Calculated properties

When an N atom (in C7H11HfN; bonded to 2 C and Hf; accepting 2 H bonds from O) of the adsorbed product of the step O-H* + O-Hf(C5H5)(NMe2)2* → (O)2Hf(C5H5)(NMe2)* + HNMe2 (earlier: HfCp(NMe2)3 binds at O-H and loses NMe2 as HNMe2) on hydroxylated hexagonal La2O3(0001) (10.0 OH/nm²) (coverage 0.83 × 10¹⁴ cm⁻²) is calculated with r²SCAN on r²SCAN+rVV10 geometries (remark: one of several forms of this termination; the surface is metastable, as it has a lower form; the product may have lower forms), the Bader charge of N (ground state) is -1.29 e. When an added N atom (bonded to 1 W at 1.90 Å and 2 Zr at 2.11 Å; 1.8 Å into the orthorhombic Hf0.5Zr0.5O2 from the electrode's outer plane that the polarization points away from) at N on O's site (1.8 Å into the orthorhombic Hf0.5Zr0.5O2 from the electrode's outer plane that the polarization points away from) in a stack of slab of orthorhombic Hf0.5Zr0.5O2 between the (001) faces of two tungsten electrodes is calculated with r2SCAN (remark: one small model of the interface), the Bader charge of N (ground state) is -1.54 e and the gain of electrons on the atom with a core hole (in the bands within about 1 eV of the Fermi level) is 0.00. We ran r²SCAN on r²SCAN+rVV10 geometries on a surface N atom (bonded to 2 Si, and to C of the adsorbate; 0.2 Å below the adsorbate-free surface's top heavy atom) beside reacted hexafluorobutadiene (split into C2F3 (on N and Si), C2F2 (on N and Si) and F (on Si)) on bare β-Si3N4(0001) (coverage 0.67 per nm²) (remark: the surface is metastable, as it has a lower form; other products may be lower) and found that its Bader charge of N (ground state) is -1.80 e. When an N atom (in C9H24N3Zr; bonded to 2 C and Zr; one of 2 alike) of the adsorbed product of the step O-H* + Zr(NEtMe)4 → O-Zr(NEtMe)3* + HNEtMe on hydroxylated monoclinic ZrO2 (001) facet with 7.5 μ-OH groups per nm² (coverage 0.93 × 10¹⁴ cm⁻²) is calculated with r²SCAN on r²SCAN+rVV10 geometries (remark: the product may have lower forms), the Bader charge of N (ground state) is -1.28 e, the Bader charge of N (with the core hole, counting its charge) is -1.20 e, the adsorbate's gain of Bader electrons with the core hole (which overstates the charge transfer) is 0.18 and the range of the initial-state N 1s shifts over the like atoms (highest less lowest) is 0.07 eV.